Calculated properties

Sr$_{3}$AuSn$_{3}$ (space group C2/m)
functional: r2SCAN
mean atomic volume: 31.2 Å³/atom

KTaWSi$_{4}$N$_{8}$ (space group Pmm2)
functional: r2SCAN
bulk modulus: 133 GPa

MgAlBO$_{4}$ (space group Imma)
functional: r2SCAN
total magnetic moment per atom: 0.00 μB per atom

orthorhombic Cs2DyAg3Te4 (space group Pnma, no. 62), temperature: 300
functional: Boltzmann equation in r2SCAN+rVV10
r2SCAN+vdW average phonon linewidth-to-frequency ratio at 300 K: 19.6 %

triclinic IrTe2 (space group P-1)
functional: r2SCAN+rVV10
shear elastic modulus: 35 GPa
Young's modulus E: 88 GPa

Ba2BiZnO6 (space group Fm-3m)
functional: r2SCAN
total magnetic moment per atom: 0.10 μB per atom

PbV4O9 (space group P4/n)
functional: r2SCAN+U
formation energy from the elements: -2.31 eV atom⁻¹

Ca7Rh (space group R-3m), no spin
functional: r2SCAN
formation energy from the elements: -0.04 eV atom⁻¹

LaTa$_{2}$O$_{5}$N (space group P4/mmm)
functional: r2SCAN
mean atomic volume: 13.9 Å³/atom

Cu$_{2}$MgGeTe$_{4}$ (space group I-42m)
functional: r2SCAN
computed VBM–CBM gap: 0.36 eV

CuZnAuSiTe$_{4}$ (space group I-4), temperature: 600, bands: hse06, carriers: electrons, doping: 19
functional: AMSET without the carriers' screening of phonons (r2SCAN's bands fitted to HSE06's, with spin-orbit coupling)
intrinsic electron–polar-phonon scattering rate at 600 K: 40.7 per ps
Seebeck coefficient calculated with AMSET at 600 K and an electron concentration of 10¹⁹ cm⁻³: -315 μV K⁻¹

La2Ti3O9 (space group P21/m)
functional: r2SCANh
total magnetic moment per atom: 0.00 μB per atom

Y$_{2}$SnTe$_{7}$ (space group Cmmm)
functional: optB86b-vdW
total magnetic moment per atom: 0.00 μB per atom

Cs$_{11}$BaYZr$_{5}$As$_{12}$ (space group P1)
functional: HSE06
computed lowest direct bandgap: 1.24 eV
computed band gap including spin-orbit coupling: 1.24 eV

BaSnO2 (space group Cc)
functional: TASK
computed difference between the minimum direct gap and the fundamental gap with the TASK functional: 0.00 eV

Mg3(SeO4)2F2 (space group P21/c)
functional: a calculation of effective masses (r2SCAN on HSE06's structure, without spin-orbit coupling)
splitting between the top two valence bands at the VBM: 0.08 eV